Simulation summary

With LDA, we obtain for CrAl2 (P6/mmm) a volume of 13.1 Å³/atom.
With PBEsol, we obtain for Ti2Zr2GeSi (P4mm, #99) (-1% biaxial strain in the (001) plane) a volume of 17.1 Å³/atom.
Calculations on Ga2In2As3P (R3m, #160) with r2SCAN yield a volume of 25.3 Å³/atom.
With vdW-DF-cx, we obtain for BiPtTe (Pmn2_1, #31) a volume of 26.4 Å³/atom.
With PET-MAD-S 1.6 (machine-learned potential), we obtain for Zr3C2 (C2/m, #12) a volume of 16.0 Å³/atom.
Calculations on B2 HfNi (Pm-3m) with r2SCAN+rVV10 yield a volume of 15.6 Å³/atom.
With optB86b-vdW, we obtain for ZnAt2 (P4_2/nmc, #137) a volume of 38.9 Å³/atom.
Calculations on Zn3MgNa2KRbP4 (Cm, #8) with r2SCAN yield a volume of 22.6 Å³/atom.
Calculations on Ti3Ta4 (P6/mmm, #191) with SevenNet-l3i5 (machine-learned potential) yield a volume of 17.8 Å³/atom.
With r2SCAN, we obtain for RuAsSe (P2_1/c, #14) a volume of 17.7 Å³/atom.
With HSE06, we obtain for AlNi2Zr2Sb (I-42d, #122) a volume of 18.0 Å³/atom.
Calculations on Al3InP3Sb (Amm2, #38) with PBEsol yield a volume of 23.5 Å³/atom.